Compound	Symmetry	System	Method	Remark	Result
SnGe5	Imm2, No. 44	under biaxial strain of +1.5% in the (010) plane	GFN1-xTB (tight binding)	-	E(ε) − E(0) 4.500 meV/atom; mean in-plane normal stress in the tension-positive convention 1.822 GPa
MgZnTe2	I-42d	-1% biaxial strain in the (110) plane	SG4	-	E(ε) − E(0) 1.339 meV/atom; mean in-plane normal stress in the tension-positive convention -0.665 GPa
alpha-As2Se3	-	-3% [001] uniaxial strain, lateral dimensions fixed	MACE-MPA-0+D3(BJ) (machine-learned potential)	doubtful: it relaxed to a cell whose proportions differ from the given one's by over 8%	E(ε) − E(0) 5.889 meV/atom; σ (uniaxial, tension positive) -2.517 GPa
Ca10CuAg	I4/mmm, No. 139	under biaxial strain of +2.4% in the (110) plane	PET-OMat-S (machine-learned potential)	-	E(ε) − E(0) 5.310 meV/atom; mean in-plane normal stress in the tension-positive convention 0.974 GPa